Calculated properties

vdW-DF2 predicts that SiH3(ads) on clean Cu(111) (adsorbed without dissociation, 1.14/nm²) has a shortest bond from adsorbate Si to surface Cu of 2.63 Å.